{"compound": "CsNaPdH₂", "space_group": "I4mm", "method": "r2SCAN", "electron density of states mass [m_e]": 1.9, "effective density of conduction states at 300 K [per cm³]": 6.8e+19, "distance to the next conduction band [eV]": 1.50, "hole mass [m_e]": 0.70, "hole density of states mass [m_e]": 1.9, "effective density of valence states at 300 K [per cm³]": 6.6e+19}
{"compound": "Tl₃La₃HfS₈", "space_group": "R3̄m", "method": "r2SCAN+rVV10", "electron density of states mass [m_e]": 0.87, "effective density of conduction states at 300 K [per cm³]": 2e+19, "distance to the next conduction band [eV]": 0.61, "hole mass [m_e]": 0.54, "hole density of states mass [m_e]": 0.60, "effective density of valence states at 300 K [per cm³]": 1.2e+19}